Calculated properties

Task: estimate the rev-vdW-DF2 result for HCl(ads) → Cl(ads) + H(ads) on Mo(110) with 8.0 Cl atoms per nm² preadsorbed (lateral cell area: 1.12 nm²) (remark: this method missed its lab check on clean surfaces' barriers; an adsorbed state may be short-lived; the layer rearranges into a higher form than its reference, and a lower one may exist; the saddle is mainly another motion than the bond's breaking).
Answer: ETS − EIS, with the adsorbed reactant as initial state 0.40 eV

Task: estimate the DD-PBE0 on HSE06 geometries result for gold on the indium site in indium(III) phosphide (InP) (charge +1, spin 3/2, about Td symmetry, nucleus: P with 4 In at 2.56 to 2.57 Å, 6.42 Å from the atom with the most spin, mean of 12 alike) (remark: the ground state is unsure).
Answer: site spin magnetisation (Voronoi-cell integration) 0.038 electrons

Q: What does RPBE + harmonic transition-state theory on rescaled r2SCAN geometries and vibrations give for diffusion of interstitial sulfur in orthorhombic dinickel silicide (Ni2Si) [Pnma, No. 62] (slowest direction, parallel to [001]) (remark: not checked against measurements; the small cell strains the interstitial, raising its energy; the small cell strains the saddle, raising its energy; an unconverged hop may be higher; most of the impurity would be trapped at vacancies, so a measured diffusivity would be lower)?
A: The common logarithm of the diffusion constant in m² s⁻¹ at 100 °C is -13.1, the common logarithm of the diffusion constant in m² s⁻¹ at 400 °C is -10.4, the common logarithm of the diffusion constant in m² s⁻¹ at 800 °C is -9.2, the activation energy for diffusion from the Arrhenius slope at 400 °C is 0.44 eV and the base-10 logarithm of the Arrhenius prefactor for diffusion in m²/s at 400 °C is -7.1.

Task: estimate the r2SCAN meta-GGA result for phosphorus trapped by the nitrogen vacancy in hexagonal tantalum mononitride (TaN) [P-6m2, No. 187] (P neighbouring 6 Ta and 8 N, vacancy creation included, P from PH3 precursor giving off H2, N removed to its elemental phase) (remark: not checked against measurements).
Answer: solution energy without ZPE correction 3.30 eV and zero-point-corrected energy of solution ΔE_sol 3.16 eV

Q: What does HSE06 ΔSCF on r2SCAN+rVV10 geometries give for a surface Zn atom (bonded to 3 O, and to N of the adsorbate; level with the adsorbate-free surface's top heavy atom; one of 2 alike) beside the adsorbed product of the step Zr(NMe2)4 → Zr(NMe2)3* + NMe2* on ZnO(10-10) (wurtzite, clean surface) (surface coverage 0.75 nm⁻²) (remark: its lab check passed, but had no case like this; its calibration, in a metal, may not carry over; the product may have lower forms)?
A: The Zn 2p3/2 core ionization energy (relative to the vacuum level of the surface with no adsorbate, calibrated using one experimental peak) is 1026.73 eV.

Q: What does r2SCAN meta-GGA give for a Zn atom (with a share of the trapped electrons; neighbours O at 1.95 and 1.96 Å; nearest metal In at 2.72 Å; 1.53 Å from the defect) at an O vacancy with one H 3.5 Å away (charge -1; as H on metal; the missing O was bonded to 1 In and 3 Zn; the metals nearest to the vacant site are Zn at 1.5 Å, Zn at 2.0 Å, Zn at 2.1 Å, In at 2.1 Å and In at 3.5 Å) in amorphous In-Zn oxide (In:Zn = 1:3) (remark: a learned potential made the glass; it may ionize in a larger cell; metals trap two of the electrons, and in HSE06 such forms are almost never as stable as charge +1)?
A: The defect-induced increase in the s-electron population of the atom's sphere is 0.09.

Task: estimate the r2SCAN+rVV10 result for a surface Hf atom (bonded to 6 O, and to N of the adsorbate; 1.5 Å below the adsorbate-free surface's top heavy atom; one of 2 alike) beside the adsorbed product of the step O-Hf(NEtMe)3* + O → O-Hf(NEtMe)2(NMeCHMe)* + OH (earlier: Hf(NEtMe)4 binds at O-H and loses NEtMe as HNEtMe) on hydroxylated monoclinic HfO2(-111), with 2.3 terminal OH and 2.3 bridging OH per nm² (coverage 0.76 per nm²) (remark: the product may have lower forms).
Answer: length of the shortest hafnium–oxygen bond 2.03 Å, longest Hf–O bond length 2.21 Å and Hf–N bond length to the adsorbate 2.38 Å

Q: What does rev-vdW-DF2 give for HCOOH* → HCOO* + H* on Ir(211) precovered with 9.1 CO/nm² (lateral cell area: 1.09 nm²) (remark: this method missed its lab check on clean surfaces' barriers)?
A: The ETS − EIS, with the adsorbed reactant as initial state is 0.47 eV, the Ea of the reverse step, with the products adsorbed apart as the reference is 1.01 eV and the transition-state energy relative to that on the clean surface, both referenced to the gas phase is 0.74 eV.

Task: estimate the r2SCAN meta-GGA result for a complex of beryllium on the aluminum site and an arsenic vacancy in aluminum arsenide (AlAs) (charge state +2, C_3v symmetry).
Answer: mean Be–As distance over 3 neighbors of the defect Be atom in a 64-site cell with one k-point 2.214 Å and net spin magnetic moment 0 Bohr magnetons

Task: estimate the PBEsol on r2SCAN geometries result for Os on Ta's site in Ta2C [P-3m1] (remark: not checked against measurements).
Answer: heat of solution of osmium (references: bulk Os and bulk Ta) 1.69 eV

Q: What does transition-state theory on r2SCAN+rVV10 give for the etch step (*Ge)(*Si)(*SiH)Ge(OH) + H2O(g) → (*Ge)(*Si)Ge(OH)2 + *SiH2 (H2O breaking the Ge-Si dimer bond) on Si0.5Ge0.5(100)-(2×1):H (one H per dimer atom) (Ge bound before reaction to one O (1.81 Å), two Si (2.40 and 2.48 Å) and another Ge (2.45 Å), of which the 2.48 Å bond breaks, 1.22 nm² in-plane cell) (remark: this method missed its lab check on barriers; one random arrangement of the alloy)?
A: The log10 of the reaction rate per free site in s⁻¹ from the gas phase at 1 Torr and 25 °C is -13.6, the log10 of the reaction rate per free site in s⁻¹ from the gas phase at 1 Torr and 250 °C is -6.8, the log10 of the reaction rate per free site in s⁻¹ from the gas phase at 1 Torr and 600 °C is -3.0, the common logarithm of the rate coefficient in s⁻¹ for crossing the barrier from the adsorbed state at 25 °C is -11.4, the common logarithm of the rate coefficient in s⁻¹ for crossing the barrier from the adsorbed state at 250 °C is -1.5 and the common logarithm of the rate coefficient in s⁻¹ for crossing the barrier from the adsorbed state at 600 °C is 3.8.

Q: What does dielectric-dependent r2SCAN hybrid on r2SCAN geometries give for sodium interstitial at the 90-degree C-core basal-plane Shockley partial in hexagonal silicon carbide (SiC) [P63mc, No. 186] (4H polytype, Burgers vector 1/3⟨1-100⟩, line along ⟨11-20⟩, glide plane (0001), core structure: glide set, with the single-period reconstruction, one defect per 12.3 Å of line) (remark: the same calculation in r2SCAN missed its lab check in Si; the clean core has a lower form, which was corrected for)?
A: The defect–dislocation binding energy for q = +1, positive for attraction is 2.13 eV.

Task: estimate the RPBE//rev-vdW-DF2 result for the reaction AlH2(Me-amd)* → AlH2* + Me-amd* on Al/Cu-terminated η2-CuAl(001) (axes b < c < a) (Me-amd: N,N'-dimethylacetamidinate) (remark: this method puts whole depositions too far uphill).
Answer: ΔE_rxn (species adsorbed separately) -0.49 eV

Q: What does r2SCAN+rVV10 give for Mg-substituted polar orthorhombic Hf0.5Zr0.5O2 with Mg on 6.25% of cation sites and 3.12% of the O sites vacant to compensate it ((111) epitaxial film, biaxial strain of 0%, alloy modelled by one Hf15Zr15Mg2O62 SQS, spatially uniform switching by oxygen transit through the metal planes, via Pbcm) (remark: not checked against measurements)?
A: The polarization reversal barrier is 162.2 meV per formula unit, the energy of the switched state relative to the initial state, with the dopant sites unchanged is 19.0 meV per formula unit, the spontaneous polarization Ps (half the switched charge along c) is 69.4 μC/cm2 and the spontaneous polarisation normal to the film surface, Ps,⊥ is 40.5 μC/cm2.

Task: estimate the transition-state theory on r2SCAN+rVV10 result for a single Mn adatom at an A step (with a square microfacet) of Au(111) (remark: this method missed its lab check on barriers; the prefactor is assumed, and may be tenfold off; only a scale, as the barrier is under 3 kT).
Answer: per-path rate constant for interlayer exchange down the step at 25 °C 7.8e+11 s⁻¹, per-path rate constant for interlayer exchange down the step at 100 °C 8.9e+11 s⁻¹, per-path rate constant for interlayer exchange down the step at 250 °C 1e+12 s⁻¹ and per-path rate constant for interlayer exchange down the step at 400 °C 1.1e+12 s⁻¹

Task: estimate the transition-state theory on RPBE//r2SCAN+rVV10 result for the reaction O-GaMe2* + OH → O-GaMe(CH2)* + H2O (hydrogen abstraction by a radical; following O-H* + GaMe3 → O-GaMe2* + CH4; the grafted Ga is bonded to one O and one OH of the surface) on hydroxylated α-cristobalite SiO2(101) (single silanols, 4.9 OH/nm²) (lateral cell size 1.63 nm²) (remark: not checked against measurements; a lower path may exist; depends by tenths of an eV on whether the radical is hydrogen-bonded; depends on whether the radical takes a hydrogen bond; the saddle may be that of another motion).
Answer: common logarithm of the rate coefficient in s⁻¹ for reaction from the adsorbed state at T = 100 °C 11.6

Q: What does r2SCAN meta-GGA give for an extra Ir atom in methyl-doped organosilicate glass (SiCOH) at one CH3 to three Si (charge state +1, averaged over cells) (remark: not checked against measurements; the glass is a bond-switching model; a saddle is unconfirmed; a lower path may be missing; an electronic state is unsure)?
A: The migration barrier over 10 Å from the lowest-energy site is 4.25 eV.

Q: What does DD-r2SCAN give for palladium on the zirconium site in monoclinic zirconium oxide (total magnetic moment 0 μB for q = 0 and 1 μB for q = -1) (remark: the host also self-traps holes; such values missed their lab check)?
A: The luminescence band width at 0 K for capture of a hole by the defect with charge -1 is 0.58 eV.

Q: What does ωB97M-V//r2SCAN+rVV10 give for the reaction Ga* + 3 F* + C2H6(g) → GaF2(C2H5)(g) + HF(g) at the added Ga atom (originally bonded to 6 F) on GaF3(01-12) surface with one added formula unit of GaF3 (A = 2.01 nm² per surface cell) (remark: r2SCAN+rVV10 missed its lab check on which materials etch)?
A: The ΔE_overall per atom removed is 3.33 eV.

Q: What does r2SCAN meta-GGA give for a NH-decorated O vacancy near the interface of HfO2 on an Si(001) substrate (d = 0.3 Å from interface 1 (upper Si(001)/a-HfO2 interface) into amorphous HfO2) (remark: one site in one model; one charge is only metastable; the passivant doesn't stay bonded at the defect; the same calculation in HSE06 missed its lab check)?
A: The ε(0/-2) − E_VBM, Si is 1.22 eV.

Q: What does r2SCAN meta-GGA give for a Ga atom (with a share of the trapped electrons; neighbours O at 1.91, 1.92 and 1.98 Å; nearest metal Ga at 2.60 Å; 1.38 Å from the defect) at an O vacancy (charge 0; the missing O was bonded to 3 Ga; nearest metals Ga at 1.4 Å, Ga at 1.6 Å, Ga at 2.0 Å, Ga at 2.8 Å and Zn at 3.1 Å) in amorphous Ga-Zn mixed oxide with a molar Ga-to-Zn ratio of 5:1 (remark: not checked against measurements; a learned potential made the glass; with the core hole its sign may differ)?
A: The Ga 1s binding energy shift in the initial-state approximation, relative to the Ga mean in the pristine film is -0.06 eV and the initial-state Ga 1s core-level shift (CLS) from the same atom's binding energy in the pristine structure is -0.03 eV.

Task: estimate the result of a mean-field microkinetic model on optB88-vdW//rev-vdW-DF2 (worse than guessing on published processes) for two-step thermal ALD of CoAl by exposure of Al/Co-terminated CoAl(110) to the [Co(acac)3] precursor and then the AlH(CH3)2 co-reactant (doses: 10 Pa for 2 s then 100 Pa for 10 s, with 5 s purges, acac: acetylacetonate) (remark: this model missed its lab check; the model has no sink for the precursor's carbon, so any that stays limits growth; no growth of CoAl, with solid C favoured; that may be false, as this functional puts deposition too far uphill; the co-reactant alone keeps depositing its own metal).
Answer: net number of Al atoms deposited per unit area per cycle at 400 °C 0.59 atoms/nm²

Task: estimate the HISS + one-dimensional multiphonon theory with HSE06 coupling result for F on O's site in theta-Al2O3 [C2/m] (on the O site with 3 Al neighbours at a mean 1.79 Å, net spin 0 μB at charge +1 and 1 μB at charge 0, in a metastable form at charge +1) (remark: one charge is never the lowest (negative U); from an extrapolated curve; other routes probably dominate; such values missed their lab check badly, and real capture can be far faster).
Answer: direct NMP electron capture cross section, 300 K, charge state +1 2.4e-16 cm²

Q: What does r2SCAN+rVV10 give for the band of the Si-N stretch of NH2 bonded to Hf and Si (3 modes per cell) at the reacting site after the step N-H* + HfI4 → N-HfI3* + HI on β-Si3N4(0001) with 6.0 NH2 and 6.0 NH per nm² (1.5 nm² cell) (remark: such values missed their lab check in r2SCAN+rVV10; the product may have lower forms)?
A: The harmonic wave number of the lowest-energy mode in the band is 771 cm-1, the harmonic vibrational frequency of the band's highest mode is 831 cm-1, the harmonic IR band position for out-of-plane polarization is 826 cm-1 and the harmonic IR band position for light polarized parallel to the surface is 812 cm-1.